According to PBEsol, the Pd adatom on Pd-terminated Fe2P-type Pd2Si(11-20) (ideal cut, lowest-energy termination) (remark: the same calculation in r2SCAN missed its lab check on pure metals' adatoms; this ideal face wouldn't be stable in equilibrium; the crystal distorts easily, so it may depend on the cell) has a migration barrier parallel to [001] of 0.95 eV and a diffusion barrier along [001] measured from the lowest-energy metastable state on the pathway of 0.30 eV.